Compound, Symmetry, Case, Method, Result
tetragonal ZrGa2Ge, I-4m2, (1 1 0)-oriented surface, r2SCAN meta-GGA, surface energy 1.06 J/m2
orthorhombic K2ZnTe2, Ibam, -, r2SCAN+rVV10, cell volume per atom 34.7 A^3/atom